When Al2O2Se in #139 is calculated with DFT-LDA, the ΔE_f is -2.15 eV per atom.
When ZrOHCl in #25 is calculated with BLYP, the ΔE_f is -1.39 eV per atom.
We ran DFT (PBEsol) on ZnPtAgGa in F-43m and found that its ΔE_f is -0.16 eV per atom.
When lutetium orthotantalate in #14 is calculated with r2SCAN+rVV10 (remark: doubtful: it includes the strain energy of another functional's geometry), the ΔE_f is -3.58 eV per atom.
We ran DFT (PBEsol) on SrZrI2 in #164 and found that its ΔE_f is -0.80 eV per atom.
We ran DFT (PBEsol) on Al2Ru in #225 and found that its ΔE_f is -0.28 eV per atom.
When PtAu in #221 is calculated with DFT (PBE), the ΔE_f is 0.13 eV per atom.
When Si3N4 (β, P63) is measured, the formation enthalpy is -827.8 kJ/mol. When willemite-II Si3N4 in I-43d is calculated with DFT (PBE) (remark: doubtful), the ΔE_f is -1.00 eV per atom.